Hf-Pd compound HfPd<sub>2</sub> in I4/mmm by HSE06 → formation energy per atom -0.97 eV per atom
LuSi<sub>2</sub>TaO<sub>8</sub> in I-4 by PBEsol → formation energy per atom -3.00 eV per atom